First-principles data

Crystal & Symmetry & System & Method & Remark & Result \\
\hline
Ga$_7$AlTe$_4$Se$_4$ & P3m1, trigonal & point defect Ge$_{Ga}$ (site 5 of 7), 1 of 21 replaced & LDA & doubtful & net spin magnetic moment per cell 0.401 μ_B; highest spin magnetic moment among all atomic sites 0.069 μ_B \\
Cd$_6$SSe$_3$Te$_2$ & Pm, monoclinic & point defect Sb$_{Te}$ (site 1 of 2), 1 of 8 replaced & r2SCAN+D3(BJ) & doubtful & net spin magnetic moment per cell 1 μ_B; highest spin magnetic moment among all atomic sites 0.214 μ_B \\
LiBaSb & P63/mmc & neutral Ba vacancy, 24-atom cell & GGA-PBEsol & - & net spin magnetic moment per cell 0.091 μ_B; highest spin magnetic moment among all atomic sites 0.012 μ_B \\
chalcopyrite AgGaSe2 & I-42d & Ti substituting for Ga, 1 in 8 & r2SCAN+rVV10 & - & net spin magnetic moment per cell 1 μ_B; highest spin magnetic moment among all atomic sites 0.838 μ_B \\
K$_2$LaO$_6$I & Fm$\bar{3}$m, cubic & point defect N$_{O}$, x_N = 4.17% & PBEsol+SOC & - & net spin magnetic moment per cell 0.998 μ_B; highest spin magnetic moment among all atomic sites 0.475 μ_B; maximum absolute local orbital moment 0.102 μ_B \\
K4BaU3O12 & Im-3m & V substituting for U, 1 in 6 & GGA-PBEsol & - & net spin magnetic moment per cell 1 μ_B; highest spin magnetic moment among all atomic sites 0.150 μ_B \\
CdMnBr$_4$ & R$\bar{3}$m, rhombohedral & point defect Fe$_{Mn}$, 1 of 4 replaced & LDA & - & net spin magnetic moment per cell 19 μ_B; highest spin magnetic moment among all atomic sites 4.327 μ_B \\
Ti$_2$OF$_5$ & Imm2, orthorhombic & point defect Sc$_{Ti}$, 1 of 8 replaced & HISS & - & net spin magnetic moment per cell 3 μ_B \\
Sr2MgS3 & P-3m1 & neutral Sr vacancy, 24-atom cell & r²SCAN & doubtful: the moment doesn't fit the electron count, so bands are partly filled on this k-mesh & net spin magnetic moment per cell 1.889 μ_B; highest spin magnetic moment among all atomic sites 0.236 μ_B \\
6H-zinc(II) sulfide & - & point defect As$_{Zn}$ (site 2 of 3), 1 of 24 replaced & LDA & - & net spin magnetic moment per cell 0.993 μ_B; highest spin magnetic moment among all atomic sites 0.640 μ_B \\
RbVP2S7 & C2 & neutral V interstitial, 33-atom cell & r2SCAN+D3(BJ)-ATM & - & net spin magnetic moment per cell 5 μ_B; highest spin magnetic moment among all atomic sites 1.772 μ_B \\
ordered Ga$_{0.25}$Al$_{0.75}$N & I$\bar{4}$2m, tetragonal & point defect V$_{Al}^{×}$ (site 1 of 2), simulation box of 40 atoms & r2SCAN+D3(BJ)-ATM & - & net spin magnetic moment per cell 3 μ_B; highest spin magnetic moment among all atomic sites 0.531 μ_B \\